crystal	space group	method	bulk modulus [GPa]
MnFeSi	P-62m	PET-OMat-S (machine-learned potential)	125